r2SCAN predicts that Ca3Ag2Sn4 (C2/m) has a mean Bader charge (Ca) of 1.39 e, a mean Bader charge (Ag) of -0.52 e and a mean Bader charge (Sn) of -0.78 e.
r2SCAN predicts that GdYAg₂O₄ (P3̄m1) has a mean Bader charge (Ag) of 0.48 e, a mean Bader charge (Gd) of 2.13 e, a mean Bader charge (Y) of 2.23 e and a mean Bader charge (O) of -1.33 e.